Simulation summary

ZnMgS<sub>2</sub> in Pca2<sub>1</sub> was studied in r²SCANh, where its magnetic moment equals 0.00 μB per atom.